HSE06 gives Si on Zr's site next to interstitial O in monoclinic ZrO2 [P21/c] (charge -1, spin 1/2, about C1 symmetry, nucleus: O with 4 Zr at 2.15 to 2.26 Å and 1 O at 2.37 Å, 3.95 Å from the atom with the most spin) (remark: this charge is never the stable one) a ¹⁷O A-tensor eigenvalue of smallest magnitude of -2.25 MHz, a principal component of A(¹⁷O) with the second-largest magnitude of -2.45 MHz, a ¹⁷O principal hyperfine coupling constant (largest in magnitude) of -10.3 MHz and a core-polarization contribution to the ¹⁷O isotropic hyperfine coupling constant of 1.97 MHz. HSE06 predicts that substitutional germanium on the indium site next to substitutional zinc on the indium site (Ge_In–Zn_In) in c-In2O3 (charge +1, spin 1/2, on the In site with 6 O at a mean 2.18 Å and the In site with 6 O at a mean 2.19 Å, about C1 symmetry, nucleus: O with 1 Zn at 2.04 Å and 3 In at 2.24 to 2.27 Å, 2.61 Å from the atom with the most spin) (remark: a lower, rearranged state exists) has a ¹⁷O A-tensor eigenvalue of smallest magnitude of -2.76 MHz, a principal component of A(¹⁷O) with the second-largest magnitude of -2.88 MHz, a ¹⁷O principal hyperfine coupling constant (largest in magnitude) of -104 MHz and a core-polarization contribution to the ¹⁷O isotropic hyperfine coupling constant of 29.7 MHz. HSE06 predicts that substitutional sodium on the magnesium site next to hydrogen at an interstitial site (Na_Mg–H_i) in cubic MgO [Fm-3m] (charge -1, spin 1/2, about C3v symmetry, nucleus: O with 1 H at 2.00 Å and 6 Mg at 2.05 to 2.19 Å, 2.0 Å from the atom with the most spin) (remark: this charge is never the stable one) has a ¹⁷O A-tensor eigenvalue of smallest magnitude of -58.2 MHz, a principal component of A(¹⁷O) with the second-largest magnitude of -58.2 MHz, a ¹⁷O principal hyperfine coupling constant (largest in magnitude) of -107 MHz and a core-polarization contribution to the ¹⁷O isotropic hyperfine coupling constant of 12.7 MHz. HSE06 gives substitutional sulfur on the oxygen site next to substitutional zirconium on the silicon site (S_O–Zr_Si) in alpha-quartz SiO2 [P3_221] (charge +1, spin 1/2, about C1 symmetry, nucleus: O with 1 Si at 1.61 Å and 1 Zr at 1.90 Å, 2.91 Å from the atom with the most spin) a ¹⁷O A-tensor eigenvalue of smallest magnitude of -1.08 MHz, a principal component of A(¹⁷O) with the second-largest magnitude of -1.23 MHz, a ¹⁷O principal hyperfine coupling constant (largest in magnitude) of -9.61 MHz and a core-polarization contribution to the ¹⁷O isotropic hyperfine coupling constant of 2.09 MHz. HSE06 predicts that substitutional sulfur on the oxygen site next to substitutional titanium on the hafnium site (S_O–Ti_Hf) in baddeleyite-type HfO2 (charge -1, spin 1/2, on the O site with 3 Hf at a mean 2.08 Å, about C1 symmetry, nucleus: O with 3 Hf at 2.04 to 2.12 Å, 2.97 Å from the atom with the most spin) has a ¹⁷O A-tensor eigenvalue of smallest magnitude of -4.83 MHz, a principal component of A(¹⁷O) with the second-largest magnitude of -4.96 MHz, a ¹⁷O principal hyperfine coupling constant (largest in magnitude) of -9.38 MHz and a core-polarization contribution to the ¹⁷O isotropic hyperfine coupling constant of 0.81 MHz. HSE06 predicts that substitutional hafnium on the aluminum site next to substitutional nitrogen on the oxygen site (Hf_Al–N_O) in theta-Al2O3 (charge -1, spin 1/2, on the Al site with 6 O at a mean 1.93 Å and the O site with 4 Al at a mean 1.93 Å, about Cs symmetry, nucleus: O with 3 Al at 1.78 to 1.83 Å, 3.2 Å from the atom with the most spin) has a ¹⁷O A-tensor eigenvalue of smallest magnitude of -96.6 MHz, a principal component of A(¹⁷O) with the second-largest magnitude of -97.6 MHz, a ¹⁷O principal hyperfine coupling constant (largest in magnitude) of -126 MHz and a core-polarization contribution to the ¹⁷O isotropic hyperfine coupling constant of 5.82 MHz. HSE06 gives substitutional strontium on the hafnium site next to substitutional tantalum on the hafnium site (Sr_Hf–Ta_Hf) in ordered Hf0.5Zr0.5O2 [Pc] (polar orthorhombic phase, Hf and Zr in alternate (001) planes, charge -2, spin 1/2, about C1 symmetry, nucleus: O with 2 Zr at 2.09 to 2.12 Å, 1 Ta at 2.14 Å and 1 Sr at 2.33 Å, 2.14 Å from the atom with the most spin) a ¹⁷O A-tensor eigenvalue of smallest magnitude of 4.69 MHz, a principal component of A(¹⁷O) with the second-largest magnitude of -5.62 MHz, a ¹⁷O principal hyperfine coupling constant (largest in magnitude) of 5.81 MHz and a core-polarization contribution to the ¹⁷O isotropic hyperfine coupling constant of 1.40 MHz. HSE06 predicts that substitutional silver on the zinc site next to substitutional silicon on the zinc site (Ag_Zn–Si_Zn) in wurtzite ZnO [P6_3mc] (charge +2, spin 1/2, about C1 symmetry, nucleus: O with 3 Zn at 1.95 to 2.00 Å and 1 Ag at 2.13 Å, 2.13 Å from the atom with the most spin) has a ¹⁷O A-tensor eigenvalue of smallest magnitude of -10.4 MHz, a principal component of A(¹⁷O) with the second-largest magnitude of -10.6 MHz, a ¹⁷O principal hyperfine coupling constant (largest in magnitude) of -132 MHz and a core-polarization contribution to the ¹⁷O isotropic hyperfine coupling constant of 35.0 MHz. HSE06 predicts that substitutional beryllium on the gallium site next to substitutional tin on the gallium site (Be_Ga–Sn_Ga) in monoclinic Ga2O3 (charge +1, spin 1/2, on the Ga site with 4 O at a mean 1.84 Å and the Ga site with 6 O at a mean 2.00 Å, about Cs symmetry, nucleus: O with 1 Be at 1.95 Å and 2 Ga at 2.10 Å, with the most spin) has a ¹⁷O A-tensor eigenvalue of smallest magnitude of 81.5 MHz, a principal component of A(¹⁷O) with the second-largest magnitude of 82.3 MHz, a ¹⁷O principal hyperfine coupling constant (largest in magnitude) of -317 MHz and a core-polarization contribution to the ¹⁷O isotropic hyperfine coupling constant of 115 MHz. HSE06 predicts that substitutional oxygen on the nitrogen site next to substitutional zirconium on the aluminum site (O_N–Zr_Al) in w-AlN (charge +1, spin 1/2, about Cs symmetry, nucleus: O with 3 Al at 1.88 to 1.92 Å and 1 Zr at 2.20 Å, part of the defect, 2.2 Å from the atom with the most spin) has a ¹⁷O A-tensor eigenvalue of smallest magnitude of 0.62 MHz, a principal component of A(¹⁷O) with the second-largest magnitude of -0.94 MHz, a ¹⁷O principal hyperfine coupling constant (largest in magnitude) of -18.0 MHz and a core-polarization contribution to the ¹⁷O isotropic hyperfine coupling constant of 3.08 MHz. HSE06 predicts that substitutional mercury on the germanium site (Hg_Ge) in rutile GeO2 (charge +1, spin 1/2, about D2h symmetry, nucleus: O with 2 Ge at 1.83 Å and 1 Hg at 2.08 Å, 2.08 Å from the atom with the most spin, mean of 2 alike) has a ¹⁷O A-tensor eigenvalue of smallest magnitude of -48.7 MHz, a principal component of A(¹⁷O) with the second-largest magnitude of -49.8 MHz, a ¹⁷O principal hyperfine coupling constant (largest in magnitude) of -169 MHz and a core-polarization contribution to the ¹⁷O isotropic hyperfine coupling constant of 32.9 MHz. HSE06 gives substitutional phosphorus on the silicon site next to substitutional titanium on the hafnium site (P_Si–Ti_Hf) in hafnon (HfSiO4) (charge 0, spin 1/2, about C2v symmetry, nucleus: O with 1 P at 1.52 Å, 1 Hf at 2.16 Å and 1 Ti at 2.62 Å, 2.62 Å from the atom with the most spin, mean of 2 alike) a ¹⁷O A-tensor eigenvalue of smallest magnitude of -11.0 MHz, a principal component of A(¹⁷O) with the second-largest magnitude of -11.0 MHz, a ¹⁷O principal hyperfine coupling constant (largest in magnitude) of -15.0 MHz and a core-polarization contribution to the ¹⁷O isotropic hyperfine coupling constant of 0.45 MHz. HSE06 gives substitutional germanium on the lanthanum site next to substitutional germanium on the lanthanum site (Ge_La–Ge_La) in hexagonal La2O3 [P-3m1] (charge +1, spin 1/2, about C1 symmetry, nucleus: O with 1 Ge at 1.87 Å and 5 La at 2.76 to 3.03 Å, 1.87 Å from the atom with the most spin) (remark: this charge is never the stable one) a ¹⁷O A-tensor eigenvalue of smallest magnitude of -26.4 MHz, a principal component of A(¹⁷O) with the second-largest magnitude of -26.5 MHz, a ¹⁷O principal hyperfine coupling constant (largest in magnitude) of -93.1 MHz and a core-polarization contribution to the ¹⁷O isotropic hyperfine coupling constant of 18.3 MHz.